Computed values

## InO (indium monoxide) [I4/mmm], pressurized to 8 GPa
M06-HF results
calculated band gap E$_{g}$: 8.10 eV

## Pb3ZnSn2S6 [C2/m]
HISS+SOC results
calculated direct band gap: 0.760 eV

## AuCs$_{2}$CuO$_{4}$ [Amm2]
PBEsol+U results
hole effective mass m$_{h}$* harmonically averaged over directions: 2.061 m_0

## CuI$_{2}$Rb$_{3}$ [Immm]
LDA+U results
remark: without LO-TO splitting
maximum zone-center phonon frequency (no LO-TO splitting): 96 cm^-1

## CsLiPdO2 [C2/m]
DFT-PBEsol results
calculated band gap E$_{g}$: 1.14 eV

## HfNb$_{5}$ [C2/m]
DFT (r2SCAN) results
cell volume per atom: 18.7 Å^3/atom

## AuMoZn [P4mm]
DFT (r2SCAN) results
volumetric mass density: 12.82 g/cm^3
mean nearest-neighbour distance: 2.718 Å
unit cell dimension a: 2.718 Å
length of lattice vector c: 12.56 Å
⟨d$_{NN}$⟩ (Au site, 12-fold coordination): 2.832 Å

## Hf2ZrS2Te2Se2 [C2/m]
DFT (r2SCAN) results
remark: doubtful: it includes the strain energy of another functional's geometry
mixing energy relative to Hf$_{2}$ZrS$_{2}$Se$_{4}$ and Hf$_{2}$ZrS$_{2}$Te$_{4}$ in the C2/m structure: 4.475 meV/atom

## F$_{6}$K$_{3}$Zn [P$\bar{1}$], under biaxial strain of +3% in the (001) plane
PET-MAD-S 1.6 (machine-learned potential) results
strain energy: 1.828 meV/atom
average of the two in-plane principal stresses (tension taken as positive): 0.805 GPa

## ZrGeO4 [Cmmm], +0.8% biaxial strain in the (010) plane
DFT-PBEsol results
calculated direct band gap: 1.258 eV

## AgOSY [R$\bar{3}$m]
hybrid DFT (HSE06) results
lowest optical-branch frequency at the BZ center (negative for an imaginary mode): 78.13 cm^-1

## CaS$_{2}$Sc [P4/mmm]
TM results
E$_{form}$: -2.06 eV atom⁻¹

## ordered ZnS$_{0.5}$Se$_{0.5}$ [P3m1]
DFT (LDA) results
calculated direct band gap: 1.280 eV

## ZrCu2Ge [P63/mmc]
MACE-MPA-0 (machine-learned potential) results
remark: without LO-TO splitting
maximum zone-center phonon frequency (no LO-TO splitting): 213 cm^-1

## La$_{6}$SSb$_{3}$Se$_{2}$ [C2/m], ε_[010] = -3%, uniaxial
CHGNet 0.3.0 (machine-learned potential) results
remark: without LO-TO splitting
maximum zone-center phonon frequency (no LO-TO splitting): 159 cm^-1

## AlOY$_{3}$ [Pm$\bar{3}$m]
LDA (VWN) results
calculated band gap E$_{g}$: 0.00 eV